Computed values

## bare Ru(0001) vs. monoclinic ZrO₂(-111) hydroxylated to 4.5 nm⁻² bridging OH, initial uptake of tricarbonyl(trimethylenemethane)ruthenium after the inhibitor aniline (100 Pa; a layer with a one-molecule gap in each cell wherever it stays), precursor gas at 10 Pa
transition-state theory on r2SCAN+rVV10 (no better than guessing on published processes) results
remark: this method missed its lab check on sticking probabilities; first steps on ideal surfaces, not a film's selectivity; the limits are for a further step that takes 1 s or no time; this approach missed its lab check on selectivity; uptake on Ru(0001) may be too high
log10 uptake-rate ratio, Ru(0001) over ZrO₂, at 150 °C (lower bound): 6.5
upper bound on log10 of the uptake-rate ratio, Ru(0001) to ZrO₂, at 150 °C: 15.3